Calculations on Ag4Sn (space group I4/m, no. 87) with WC yield a N(E) within ~0.4 eV of EF of 0.288 states/eV per atom. Calculations on TaPt3 (space group Pm-3m) with DFT-PBEsol yield a c44 of 79.74 GPa, a free-carrier plasma energy averaged over all directions of 4.371 eV, a ρ × λ (directional average) of 8.178 10⁻¹⁶ Ω m², a ν_VRH of 0.371, a longitudinal wave speed cL in a polycrystal of 4.397 km s⁻¹ and an aggregate shear-wave velocity VS of 1.988 km s⁻¹. With r2SCAN-L, we obtain for trigonal BaSi2 (space group P-3m1) a N(E) within ~0.4 eV of EF of 0.282 states/eV per atom. With DFT-HSE06, we obtain for BaSr3Cl4I4 (space group I4mm, no. 107) (using the BaSr3Cl4Br4 cell parameters) a computed E_gap of 3.6 eV. Calculations on W3S8O (space group Cmmm, no. 65) (at a pressure of 4 GPa) with GFN1-xTB (tight binding) yield a lowest ω_opt(Γ) (< 0 if imaginary) of -496.3 cm⁻¹. Calculations on L12 FePd3 (space group Pm-3m) (+4.5% biaxial strain in the (110) plane) with OFR2 yield a N(E) within ~0.2 eV of EF of 0.841 states/eV per atom, a Fermi velocity averaged over the Fermi surface of 3.185 10⁵ m/s, a spin polarization near the Fermi level of -46.00 %, a largest local spin magnetic moment μ_spin of 3.353 μ_B, a strain energy of 53.86 meV per atom and a mean in-plane normal stress in the tension-positive convention of 12.98 GPa. As measured, unstrained FePd3 (AuCu3 type, Pm-3m) has an ordered moment of 2.73 μB (for Fe, literature value, atomic order possibly incomplete). With M11, we obtain for half-Heusler TiPtGe (space group F-43m) a computed E_gap of 6.0 eV. Calculations on In4N3P (space group P-43m) with DFT-r2SCAN yield a computed E_gap of 0.0 eV.